First-principles data

With r²SCAN, we obtain for an O atom (bonded to 3 Ga; 3.74 Å from the defect) at an O vacancy (charge 0; the missing O was bonded to 3 In and 1 Ga; nearest metals Ga at 1.6 Å, In at 1.8 Å, In at 2.6 Å, In at 2.7 Å and Ga at 3.2 Å) in amorphous In-Ga-Zn oxide (In:Ga:Zn = 1:4:1) (remark: such values missed their lab check; a learned potential made the glass) a ¹⁷O QCC (C_Q) of 4.09 MHz and a quadrupolar asymmetry parameter η_Q of 0.57. With HSE06 on r2SCAN+rVV10 geometries, we obtain for a substrate-free HfO2 film 6 cation layers thick, cut parallel to the (001) plane of the tetragonal P42/nmc crystal (orientation given for a 3.6 × 3.6 × 5.2 Å bulk cell, each surface carrying 1 adsorbed HF per 25 Å²) (remark: not checked against measurements; the film left that phase as it relaxed, and what it became depends on the search; the bare film is only metastable) a binding energy per adsorbed HF relative to the pristine film (negative for favorable binding) of -2.609 eV. With ωB97X-D3(BJ), we obtain for the gas-phase abstraction Ti(N(CH3)2)2Cl2 + H → Ti(CH3NCH2)(N(CH3)2)Cl2 + H2 a Hirshfeld partial charge on the Ti atom of the first product of 0.38 e, a bond length d_H-H (new bond in product 2) of 0.76 Å and a Mayer bond order of the newly formed hydrogen–hydrogen bond in the second product of 1.00. Calculations on a Cu(i)-N(O) pair in α-Al2O3 (space group R-3c, No. 167) (charge +2, spin 1, about C1 symmetry, nucleus: O with 1 Cu at 1.93 Å and 4 Al at 1.93 to 2.09 Å, 1.93 Å from the atom with the most spin, mean of 2 alike) with r2SCAN on HSE06 geometries (remark: the sign means little, as η is near 1) yield a nuclear quadrupole coupling constant of ¹⁷O of -2.99 MHz. With rev-vdW-DF2//r2SCAN+rVV10, we obtain for the reaction Cl* → Cl(g) (desorption of a radical) at a surface C atom on otherwise H-covered diamond(001)-2×1 (a neighbouring C bears H, 1.01 nm² cell) (remark: not checked against measurements) a desorption energy, ΔE_des of 4.05 eV. Calculations on SiH3SiH2 adsorbed on the PF3-precovered Si-terminated CoSi2(111) surface (1.8 PF3/nm²) (cell cross-section 1.12 nm^2) with optB88-vdW//rev-vdW-DF2 (remark: the same calculation in rev-vdW-DF2 missed its lab check on clean surfaces; an adsorbed state may be short-lived; a bond is so stretched that an adsorbate may be little more than its pieces) yield a coverage-induced change in adsorption energy from the clean surface (positive if weaker) of 0.27 eV. Calculations on Ge(111), with one H on each top Ge atom, after replacing 4.8 H per nm² by Br (1.25 nm² cell) with HSE06//r2SCAN+rVV10 (remark: r2SCAN+rVV10 missed its lab check on level shifts) yield a vacuum level offset between the modified and unmodified surfaces (modified minus unmodified), referenced to the bulk-like region of the slab of 1.17 eV. Calculations on the recoil ejection of SiI from the surface of Si(111) with one Si-H bond per outermost atom, of which 7.8 per nm² are converted to Si-I (COM kick to SiI along the outward normal, 3 Si-Si bonds to slab, group's Si at depth 2.45 Å from topmost atom, A_cell = 1.15 nm², T = 0 K) with r²SCAN yield an average Si–Si bond distance to the substrate before the kick of 2.35 Å, a r(Si–I) within the group, before the kick of 2.45 Å and a net Bader charge on the group before the kick of 0.00 e.